Computed values

TaCoMo (space group Imma, no. 74) (superlattice period 1 + 1) was studied in PET-OMat-S (machine-learned potential), where its mean atomic volume equals 14.9 Å3/atom.